First-principles data

Q: What does r²SCAN+rVV10 give for titanium tribromide in #167?
A: The density is 4.55 g/cm³, the energy above competing phases is 85 meV/atom and the cohesive energy is 3.70 eV/atom.
Experiment gives TiBr3 (phase not stated) a density of 4.24 g/cm³ (293 K, pycnometry) and a cohesive energy of 3.41 eV per atom (heats of formation).

Task: estimate the r²SCAN+D4 result for CdI2-type hafnium disulfide.
Answer: density 5.90 g/cm³ and energy above competing phases -90 meV/atom
Experiment gives it a density of 6.03 g/cm³ (hexagonal, theoretical density).

Task: estimate the DFT (PBE) result for NbNiB in F-43m.
Answer: density 7.35 g/cm³, energy above competing phases 368 meV/atom, cohesive energy 6.22 eV/atom and states at Fermi level 0.39 per eV per atom

Task: estimate the DFT (r2SCAN) result for Sn₅Cu₄K₄Sb₇ in #160.
Answer: density 5.21 g/cm³, energy above competing phases 21 meV/atom, cohesive energy 2.90 eV/atom and states at Fermi level 0.30 per eV per atom

Q: What does r²SCAN+U+rVV10 give for CsMnF4 in P-62m?
A: The density is 4.32 g/cm³.

Task: estimate the r²SCAN+rVV10 result for manganese bismuth telluride in #166.
Answer: density 7.30 g/cm³, energy above competing phases 12 meV/atom and cohesive energy 2.99 eV/atom

Q: What does r²SCAN+rVV10 give for MoWS₃ in #160?
A: The density is 7.51 g/cm³, the energy above competing phases is 323 meV/atom, the cohesive energy is 5.27 eV/atom and the states at Fermi level is 0.73 per eV per atom.

Q: What does DFT (r2SCAN) give for ReY₂C₂ in #62?
A: The density is 7.75 g/cm³, the energy above competing phases is -85 meV/atom, the cohesive energy is 6.75 eV/atom and the states at Fermi level is 0.38 per eV per atom.

Task: estimate the DFT (PBE) result for AlCaSiH in #156.
Answer: density 2.28 g/cm³, energy above competing phases 5 meV/atom and cohesive energy 3.44 eV/atom

Task: estimate the DFT (r2SCAN) result for TiFe₂Sr₃O₉ in #123.
Answer: density 5.46 g/cm³, energy above competing phases 6 meV/atom, cohesive energy 5.66 eV/atom and states at Fermi level 0.08 per eV per atom

Task: estimate the r²SCAN+U result for MnCuCs₂F₆ in #136.
Answer: density 5.20 g/cm³ and energy above competing phases 19 meV/atom

Q: What does r²SCAN+rVV10 give for epsilon-zinc hydroxide?
A: The density is 3.21 g/cm³, the energy above competing phases is 8 meV/atom and the cohesive energy is 3.71 eV/atom.
As measured, it has a density of 3.05 g/cm³ (ε).

Q: What does r²SCAN+rVV10 give for Be₁₁C₄N₂ in #38?
A: The density is 2.43 g/cm³, the energy above competing phases is 58 meV/atom and the cohesive energy is 5.42 eV/atom.

Q: What does DFT (r2SCAN) give for ThB₂C₂ in #127?
A: The density is 8.28 g/cm³, the energy above competing phases is 21 meV/atom, the cohesive energy is 7.16 eV/atom and the states at Fermi level is 0.22 per eV per atom.

Task: estimate the DFT (PBE) result for CsSbSiS₄ in #4.
Answer: density 3.21 g/cm³, energy above competing phases -36 meV/atom and cohesive energy 3.66 eV/atom

Task: estimate the r²SCAN+rVV10 result for TiCsI₃ in #194.
Answer: density 4.80 g/cm³, energy above competing phases -38 meV/atom and cohesive energy 3.32 eV/atom

Task: estimate the DFT (r2SCAN) result for CoGa2Se4 in I-4.
Answer: density 5.10 g/cm³, energy above competing phases -21 meV/atom and cohesive energy 3.54 eV/atom

Task: estimate the DFT (r2SCAN) result for Ga₂OsY in #194.
Answer: density 9.14 g/cm³, cohesive energy 4.89 eV/atom and states at Fermi level 0.60 per eV per atom

Q: What does DFT (PBE) give for Sb₂O₆S in #122?
A: The density is 3.41 g/cm³, the energy above competing phases is 28 meV/atom and the cohesive energy is 4.31 eV/atom.
As measured, Sb2O6S (phase not stated) has a density of 4.89 g/cm³ (298 K).

Q: What does DFT (r2SCAN) give for lanthanum niobate in #141?
A: The density is 4.96 g/cm³, the energy above competing phases is 77 meV/atom and the cohesive energy is 6.97 eV/atom.
In experiments on LaNbO4 (monoclinic, C2/c), the density is 5.906 g/cm³ (powder, X-ray density, XRD unit cell).

Q: What does DFT (r2SCAN) give for AgLi₃O₂ in #45?
A: The density is 4.22 g/cm³, the energy above competing phases is 62 meV/atom and the cohesive energy is 3.70 eV/atom.

Task: estimate the DFT (PBE) result for Co₆Fe₆Y in #71.
Answer: density 7.88 g/cm³, energy above competing phases 13 meV/atom, cohesive energy 4.99 eV/atom and states at Fermi level 0.97 per eV per atom

Task: estimate the r²SCAN+U+rVV10 result for MnTi2Br8 in C2/m.
Answer: density 4.27 g/cm³ and energy above competing phases 23 meV/atom

Q: What does DFT (r2SCAN) give for AlReFe₂ in #123?
A: The density is 10.49 g/cm³, the energy above competing phases is 68 meV/atom, the cohesive energy is 5.26 eV/atom and the states at Fermi level is 0.24 per eV per atom.